Calculations on the gas-phase dissociative electron attachment e⁻ + SiH2(NEt2) → SiH2⁻ + NEt2 with r2SCAN-D4//ωB97X-D3(BJ) (remark: not checked against measurements) yield a thermochemical threshold energy at 0 K of 1.66 eV.
With PBEsol ΔSCF on r2SCAN+rVV10 geometries, we obtain for an O atom (in ClMoO2; bonded to Mo, and to W of the surface; one of 2 alike) of reacted MoO2Cl2 (split into ClMoO2 (on W) and Cl (on W)) on bare W(110) (coverage 0.88 per nm²) (remark: not checked against measurements; other products may be lower) a core-level O 1s binding-energy shift (relative to O bonded to Mo in gaseous MoO2Cl2, after adding the adsorbate-free surface's work function) of -3.32 eV.
With rev-vdW-DF2 on r2SCAN+rVV10 geometries, we obtain for the reaction Si-CH3 + HF → Si-F + CH4 of one molecule with one Si-CH3 bond in organosilicate glass (SiCOH) with one methyl group to each Si (modelled as Si22C22O33H66) (at one 1.85 Å bond picked for a low transition state, with the attacked Si bonded to 2 O and 2 C, and the leaving C to 3 H and 1 Si at angles of 111°, 111° and 113° to the bond) (remark: barely checked against measurements; the glass is a bond-switching model; probably about 0.2 eV too low, to judge by coupled cluster on molecules) a transition-state energy (relative to the free gas and the empty glass) of 1.24 eV and an activation barrier (from the molecule's lowest state beside the bond) of 1.70 eV.
With optB88-vdW//rev-vdW-DF2, we obtain for Co(CH2CHCH) adsorbed on the Co/Si termination of CoSi(100) (remark: the same calculation in rev-vdW-DF2 missed its lab check) a formation energy (against Co(s), CH4(g) and H2(g)) of 3.08 eV.
With r²SCAN, we obtain for a pair made of a H interstitial defect and a N atom occupying an O lattice site in m-zirconium dioxide (charge +2, at a 3-fold site of O, C1 symmetry, local vibrational mode: the 2nd highest of 3, a bend or wag of H across its bond to N) a harmonic wavenumber of 1461 cm-1, a harmonic wavenumber (D in place of the defect's H) of 1077 cm-1, a harmonic wavenumber (¹⁵N in place of ¹⁴N at the defect's N) of 1459 cm-1 and a harmonic wavenumber (¹⁸O in place of ¹⁶O at an O 1.48 Å from the defect's N) of 1458 cm-1.
With r2SCAN+rVV10, we obtain for the originally bare (0001) face of alpha-Al2O3 after uptake of 2.9 HBr molecules per square nanometer (cell area 1.37 nm²) (remark: from a provisional projection) a mean H-O ICOHP (added H bonded to 1 O) of -8.96 eV and a mean H-O bond order ICOBI (added H bonded to 1 O) of 0.76.
With r2SCAN+rVV10, we obtain for the reaction Si-Si + HF → Si-F + H-Si of one molecule with one Si-Si bond in amorphous Si40O70 cell representing SiOₓ at x = 1.75 (at one 2.35 Å bond picked for a low product, with the attacked Si bonded to 3 O and 1 Si, and the leaving Si to 3 O and 1 Si at angles of 106°, 111° and 113° to the bond) (remark: barely checked against measurements; the glass is a bond-switching model; other bonds change too; probably about 0.2 eV too low, to judge by coupled cluster on molecules) a transition-state energy (relative to the free gas and the empty glass) of 1.16 eV and an activation barrier (from the molecule's lowest state beside the bond) of 1.67 eV.
With r²SCAN, we obtain for CrB-type niobium monoboride (remark: not checked against measurements) a share of the Fermi surface area (open sheets) of 99 %.
Calculations on MoO2(ads) → MoO(ads) + O(ads) on Si-terminated tetragonal MoSi2(112) with optB88-vdW//rev-vdW-DF2 (remark: this method puts whole depositions too far uphill) yield a reaction energy (each species adsorbed separately) of 0.26 eV.
Calculations on a pair made of a C interstitial defect and Al at a substitutional site in silicon-I (Cs-symmetric defect, net charge -1) with PBEsol at r2SCAN's lattice yield a mean distance from C to 3 Si neighbours (for the defect's C, 64-site cell, one k-point) of 1.792 Å.
Calculations on the gas-phase dissociative electron attachment e⁻ + Pt(MeCp)Me2 → PtMe2⁻ + MeCp with r2SCAN-D4//ωB97X-D3(BJ) (remark: not checked against measurements) yield a thermochemical threshold energy at 0 K of 1.37 eV.
With rev-vdW-DF2, we obtain for the reaction C2* → 2 C* on Mo(110) (remark: this method missed its lab check) an activation barrier from the adsorbed reactant of 1.78 eV.
With GGA-PBEsol, we obtain for anatase TiO2 with 1 Zr for Ti in 8 formula units ((001) film at +2% biaxial strain, space group P2, the ideal anatase cell's axes a ≤ b, single domain at 0 K and fixed strain) (remark: the same calculation in r2SCAN+rVV10 missed its lab check; the cell is polar, so this may be a frozen ferroelectric's response) a lowest principal static permittivity of 30.2, a middle principal static permittivity of 85.1 and a highest principal static permittivity of 106.
Calculations on a free-standing (001) film of 3 cation layers cut from polar orthorhombic (Pca21) HfO2 (polar axis c, 1×2 cell, with 1 × (O²⁻ added on the positive face and O²⁻ taken off on the negative face) per 52 Å² cell) with r2SCAN+rVV10 (remark: not checked against measurements; it may have no barrier to the lower form; only metastable) yield a change from the bulk in the spacing between cation layers 1 and 2 (counted from the polarization's positive face) of 0.2 % and a change from the bulk in the spacing between cation layers 2 and 3 (counted from the polarization's positive face) of -1.4 %.
Calculations on a Si atom (in a molecule with no bond to the surface; bonded to N and 3 C) of intact adsorbed trimethyl(pyrrolidino)silane on hydroxylated α-cristobalite SiO2(101) (single silanols, 4.9 OH/nm²) (0.61 nm⁻² coverage) with r2SCAN ΔSCF on r2SCAN+rVV10 geometries (remark: not checked against measurements) yield a core-level Si 2p3/2 binding-energy shift (relative to Si bonded to N and 3 C in gaseous SiMe3(NC4H8)) of 0.35 eV, an initial-state part of the Si 2p3/2 shift (relative to Si bonded to N and 3 C in gaseous SiMe3(NC4H8)) of 0.96 eV and a final-state (screening) part of the Si 2p3/2 shift (relative to Si bonded to N and 3 C in gaseous SiMe3(NC4H8)) of -0.61 eV.
Calculations on Si vacancy in PdSi (Pnma) with r²SCAN yield a relaxation volume (96-site supercell) of -5.8 Å³.